DFT results

Within DFT-LDA, HfZr2TiSi4 (Pm, No. 6) (remark: doubtful: it includes the strain energy of another functional's geometry) is found to have a formation energy of -0.92 eV/atom. Within HSE06 hybrid DFT, a 2D sheet of Ga2SeS (remark: doubtful) is found to have an electron affinity of 3.50 eV. Within PET-OMat-S (machine-learned potential), a (010) slab of Na2CoRuO4 (C2/m, No. 12) (thickness t = 7.6 Å) is found to have a surface energy of 1.14 J/m2. Within DFT (PBE), phosphorus substituting for nitrogen (site 2 of 6) in InGaN2 (P3m1, No. 156) (1 out of 18) is found to have a lattice constant a of 3.431 Å, a lattice constant c of 16.91 Å, a mean distance from the doped site to its 4 nearest neighbours of 2.374 Å and a change in volume per atom of 3.306 %. Within DFT (PBE), the (010) surface of TiSi (Cmmm) (8.4 Å film) is found to have a mean distance to the nearest neighbour of 2.633 Å, a distance between the film's outermost nuclei of 6.302 Å and a shortest distance between two atoms of 2.632 Å. Within HSE06@PBE, a (11-20) slab of GaBP2 (R3m, No. 160) (thickness t = 5.2 Å) is found to have an electron affinity of 3.64 eV. LiCu3 (I4/mmm) was studied in DFT (PBE), where its density of states within about 0.2 eV of the Fermi level equals 0.309 states/eV per atom and its mean Fermi velocity equals 8.903 10⁵ m/s. Within HSE06@PBE, the (11-20) surface of CdZnSe2 (P3m1) (6.3 Å film) is found to have an electron affinity of 3.79 eV. Within SCAN, a (001) slab of rutile-type calcium bromide (thickness t = 8.8 Å) is found to have an electron affinity of 1.99 eV. Tin substituting for nitrogen in Ga2NAs (R3m, No. 160) (1 out of 7) was studied in MACE-MPA-0 (machine-learned potential), where its substitution energy equals 0.68 eV. Ge substituting for Al (next to 2 Al, 4 Cu and 4 Ru) in RuCuAl3 (I4mm) (1 in 15) was studied in optB88-vdW (remark: doubtful), where its density of states within about 0.4 eV of the Fermi level equals 0.335 states/eV per atom. Within DFT (PBEsol), a (111) slab of fcc palladium (thickness t = 11.2 Å) is found to have a surface energy of 1.73 J/m2. Measurements on Pd (fcc, Fm-3m) find a mean surface energy of 2.1 J/m².